DFT results

polar Pca2₁ phase of Hf0.5Zr0.5O2 with 3.12 cat.% Ca and compensating vacancies on 1.56% of O sites, Zr16Hf15CaO63 SQS (one configuration), (111) film, in-plane strain +3% biaxial, single domain, long axis labelled 1, polarization axis labelled 3 with its sense taken from the fluorite parent / DFT-LDA (remark: not checked against measurements) / elastic constant C11 299 GPa / elastic constant C22 377 GPa / elastic constant C33 378 GPa / elastic constant C23 120 GPa / elastic constant C13 90 GPa / elastic constant C12 114 GPa
amorphous SiO2 with Si-bound CH3 groups at an areal density of 4.1 nm⁻², aniline adsorbed, 1.45 nm² surface unit cell / transition-state theory on HSE06-D3(BJ)//r²SCAN+rVV10 (remark: not checked against measurements; one patch of a glass that a learned potential made; the slab may have a lower form) / Arrhenius activation energy of molecular desorption (250 °C) 0.81 eV / log10 of the rate constant of molecular desorption in s⁻¹ (150 °C) 7.2 / log10 of the rate constant of molecular desorption in s⁻¹ (250 °C) 9.1 / log10 of the rate constant of molecular desorption in s⁻¹ (350 °C) 10.3 / log10 of the rate constant of molecular desorption in s⁻¹ (450 °C) 11.2